Simulation summary

crystal & symmetry & case & functional & remark & result \\
\hline
tetragonal RuRh₂Pt & I4/mmm, No. 139 & - & DFT-r2SCAN & - & lattice constant a 3.822 Å; lattice constant c 7.679 Å \\
monoclinic GaAl₄NAs₄ & Cm, No. 8 & Se_As (site 1 of 4), 1 in 20 & DFT-HSE06 & doubtful: it includes the strain energy of another functional's geometry & substitution energy 0.10 eV \\
tetragonal SmCo₂Ge₂(101) & I4/mmm, No. 139 & 3.7 Å film & PBEsol+SOC & - & work function 4.65 eV \\
rhombohedral Rb₄BeP₂ & R3̄m, No. 166 & - & DFT-HSE06 & - & lattice constant a 5.833 Å; lattice constant c 25.90 Å; density 2.695 g/cm³; mean distance to the nearest neighbour 2.826 Å; shortest distance between two atoms 1.990 Å \\
orthorhombic HfZr₂TiS₈ & C222, No. 21 & - & rMS-RPBEl & - & calculated band gap 0.51 eV \\
rhombohedral InGa₄PSb₄ & R3m, No. 160 & In_Sb⁰ (site 2 of 4), 30-atom cell & DFT-HSE06 & - & density of states within about 0.4 eV of the Fermi level 0.183 states/eV per atom \\
tetragonal AuAlTe₂ & I4̄2d, No. 122 & - & DFT-PBEsol & doubtful: the gap is so narrow that the bands may be inverted & hole mass (harmonic mean over directions) 0.073 m_e \\
monoclinic TiGa₂F₈ & C2/m, No. 12 & - & DSH & - & calculated widest gap near the Fermi level 5.137 eV; calculated gap between filled and empty levels 5.137 eV \\
rhombohedral RhCo₂Al₄ & R3̄m, No. 166 & - & DFT-r2SCAN & - & lattice constant a 4.070 Å; lattice constant c 19.46 Å \\
orthorhombic LaPtGe₂(001) & Cmcm, No. 63 & 4.4 Å film & DFT-r2SCAN & - & surface energy 1.10 J/m² \\
hexagonal In₂TeSe & P6₃mc, No. 186 & 2D form, 1 layer & DFT (LDA) & doubtful & electron affinity 4.64 eV \\
monoclinic Ga₅P₄Sb & Cm, No. 8 & Gaᵢ⁰, 30-atom cell & DFT-r2SCAN & - & largest shift of a host atom 0.193 Å \\